Task: estimate the harmonic transition-state theory on RPBE//rev-vdW-DF2 result for the reaction Al(MeCp)I* → AlI* + (MeCp)* on Al-terminated D023-ZrAl3(110).
Answer: log10 of the forward rate constant in s⁻¹ (200 °C) 7.9, log10 of the forward rate constant in s⁻¹ (300 °C) 8.6, log10 of the forward rate constant in s⁻¹ (400 °C) 9.2 and log10 of the backward rate constant in s⁻¹ (300 °C, per site at unit coverages) 8.7

Task: estimate the optB86b-vdW on r²SCAN geometries result for antimony impurity atoms dissolved in TaC (tantalum carbide) in Fm-3m (chemical-potential range limited by precipitation of the pure elements or by vacancies forming spontaneously, without other compounds as competing phases) (remark: the same calculation in r2SCAN missed its lab check; may not be converged with the cell's size; this route is in doubt).
Answer: equilibrium activation energy of diffusion by C vacancies, from its most stable site (Ta-rich) 5.57 eV and equilibrium activation energy of diffusion by C vacancies, from its most stable site (C-rich) 7.35 eV

Q: What does r²SCAN+rVV10 give for NH2 adsorbed at the bare (110) facet of InAs (undissociated, 0.64 molecules/nm²)?
A: The deformation energy of the surface is 1.78 eV, the deformation energy of the adsorbate is 0.01 eV, the interaction energy of the deformed adsorbate and surface is -3.30 eV, the nonlocal dispersion term of the adsorption energy is -0.12 eV, the zero-point energy change on adsorption is 0.18 eV and the highest harmonic wavenumber of the adsorbate is 3494 cm-1.

Q: What does TASK give for the oxygen vacancy with an added nitrogen atom near the interface of orthorhombic Hf0.5Zr0.5O2(100) deposited on amorphous SiO2 (depth into orthorhombic Hf0.5Zr0.5O2 from interface 1: 0.7 Å) (remark: one site in one model; the defect moves or rebonds away from this site; includes a wider rearrangement of the stack; its depth differs with its charge; the same calculation in HSE06 missed its lab check)?
A: The transition level above valence band of orthorhombic Hf0.5Zr0.5O2 (+5/+4) is 1.61 eV.

Q: What does BEEF-vdW on rescaled rev-vdW-DF2 geometries give for interstitial phosphorus in the subsurface region of stepped Ir(211) (1.4 × 10¹⁴ P atoms/cm², most stable position in the 2.15–4.3 Å depth range) (remark: the same calculation in rev-vdW-DF2 missed its lab check on pure metals; metastable, as a structure with a displaced host atom lies over 1 eV lower)?
A: The absorption energy (P taken from gaseous PH3 minus 3/2 H2, negative if exothermic) is 2.53 eV and the energy relative to P on the surface is 5.07 eV.

Task: estimate the r²SCAN+rVV10 result for the band of the symmetric C-H stretch of CH3 bonded to C (2 modes per cell) at the reacting site before the step ZnEt* → Zn* + Et* (earlier: ZnEt2 dissociates at its bond to Et) on adsorbate-free Ru(0001) (cell covering 1.0 square nanometres) (remark: such values missed their lab check in r2SCAN+rVV10).
Answer: harmonic wavenumber of the band's lowest mode 2981 cm-1 and harmonic wavenumber of the band's highest mode 2992 cm-1

Task: estimate the HSE06 on r²SCAN geometries result for an O atom (neighbours Ga at 1.90 Å (which has 4 O), Zn at 2.02 Å (4 O), In at 2.13 Å (5 O), In at 2.32 Å (5 O); 1.67 Å from the defect) at an O vacancy (charge +2; the missing O was bonded to 2 In, 1 Ga and 1 Zn; nearest metals Ga at 1.6 Å, Zn at 2.1 Å, In at 2.6 Å, In at 2.8 Å and Zn at 3.4 Å) in amorphous In-Ga-Zn oxide (In:Ga:Zn = 2:1:2) (remark: such values missed their lab check; a learned potential made the glass).
Answer: quadrupole coupling C_Q of ¹⁷O -2.78 MHz and field-gradient asymmetry η 0.72

Task: estimate the TASK result for Pt on Si's site near the interface of Si4O5N2 on Si(001) (3.4 Å into the Si from interface 1) (remark: one site in one model; one charge is only metastable).
Answer: transition level above valence band of Si (+2/+1) -0.34 eV, transition level above valence band of Si (+1/0) -0.12 eV and transition level above valence band of Si (-1/-2) 1.10 eV

Q: What does G0W0 from r²SCAN + r²SCAN+rVV10 relaxation energies give for Cd on Ge's site in α-GeSe in Pnma (remark: a charge may not be stable; not converged with the cell's size; not checked against measurements)?
A: The transition level above valence band (0/-1) is 1.18 eV and the transition level above valence band (-1/-2) is 1.29 eV.

Task: estimate the LAK on r²SCAN geometries result for an In atom (bonded to 5 O at 2.05 to 2.19 Å) in glassy In2O3 (pristine structure from quench run 5) (remark: such values missed their lab check, which had only other elements; a learned potential made the glass).
Answer: quadrupole coupling C_Q of ¹¹⁵In 176 MHz

Q: What does HSE06 (relaxed in HSE06) give for O_i in a-In-Zn-O (In:Zn = 1:2) (remark: a learned potential made the glass; not checked against measurements, and a related check on crystals missed)?
A: The standard deviation over sites of the transition level (-1/-2) is 0.29 eV, the standard deviation over sites of the transition level above valence band (0/-2) is 0.20 eV and the standard deviation over sites of the transition level above valence band (-1/-2) is 0.27 eV.

Task: estimate the HISS result for a Ga vacancy near the SiO2 interface on both polar faces of GaN (0.6 Å into the GaN from interface 1, the Ga face, (0001), of GaN against SiO2, at a site bonded to 3 N + 1 O, Fermi level at the VBM of GaN, against α-Ga) (remark: one site in one model; includes a wider rearrangement of the stack; the carrier is trapped on other atoms nearby; a hybrid's energy for a metal is a doubtful reference; not checked against measurements).
Answer: formation energy (charge +2) 1.80 eV and formation energy (charge 0) 6.43 eV